With r²SCAN, we obtain for a neutral Pt vacancy in a sheet of AcPtI (24-atom cell) an IP of 4.24 eV. Calculations on an ultrathin sheet of Bi1 Sb5 Se1 Te8 (Cm) (2 layers thick) with HSEsol (remark: doubtful) yield an IP of 5.03 eV. Calculations on the (110) facet of KAuC$_{2}$ (potassium gold carbide) (P4/mmm) (6.0 Å thin film) with BEEF-vdW yield an IP of 5.25 eV. With r²SCAN, we obtain for the (010) facet of MgHf$_{2}$O$_{5}$ (magnesium hafnium oxide) (Cmcm) (10.3 Å thin film) an IP of 7.40 eV. With DFT-LDA, we obtain for the (001) facet of NbGaF$_{6}$ (niobium gallium fluoride) (Fm-3m) (9.0 Å thin film) an IP of 7.74 eV. With r²SCAN, we obtain for Y at the Sc position (Y$_\text{Sc}$) in a sheet of ScSe$_{2}$ (scandium selenide) (1 in every 12 substituted) an IP of 6.33 eV. Calculations on the (110) facet of InGaSb$_{2}$ (indium gallium antimonide) (Pmn2$_{1}$) (8.7 Å thin film) with r²SCAN yield an IP of 4.83 eV. Calculations on an ultrathin sheet of RhBr$_{3}$ (rhodium bromide) (C2/m) (number of layers: 1) with DFT-LDA yield an IP of 6.11 eV. Calculations on the (110) surface of SnMoO4 (I41md) (4.7 Å film) with r²SCAN (remark: not the ground state) yield an IP of 6.88 eV. Calculations on the (001) facet of F6 K1 Sb1 (Fm-3m) (9.0 Å thin film) with r²SCAN yield an IP of 10.27 eV. Calculations on the (11-20) facet of Mg1 S1 Se1 Zn1 (R3m) (4.0 Å thin film) with HSE06@PBE yield an IP of 6.98 eV. With GGA-PBEsol, we obtain for the (010) facet of Cs$_{2}$Li$_{3}$Br$_{5}$ (cesium lithium bromide) (C2/m) (4.3 Å thin film) an IP of 6.54 eV.